Simulation summary

When substitutional C on the Si site neighboring substitutional Hf on the Si site (C_Si–Hf_Si) in alpha-quartz SiO2 (space group P3_221) (charge 0, atom: O with 1 C at 1.36 Å and 1 Hf at 1.96 Å, 1.4 Å from the defect) is calculated with r2SCAN, the QTAIM atomic charge of O in the ground state is -1.24 e and the Bader charge difference Δq of O (defective minus pristine crystal) is 0.38 e.

When substitutional Mg on the Al site neighboring an O monovacancy (Mg_Al–V_O) in α-Al2O3 (space group R-3c) (q = +1) is calculated with r2SCAN, the O Bader charge (one atom, 4.5 Å from the defect center) is -1.67 e.